{"compound": "atomic H/Rh(111), clean surface", "system": "at an adsorbate coverage of 1.01 per square nanometre", "method": "r²SCAN+rVV10", "min. d(H–Rh), adsorbate H to surface Rh [Å]": 1.83}